GGA-PBEsol run on H diffusion in fcc Au (bulk) (remark: the same calculation in r2SCAN missed its lab check) finished: E(substitutional H) − E(most stable H state there) = 0.26 eV, excess energy of H on an interstitial site over the most favorable H configuration there = 0.00 eV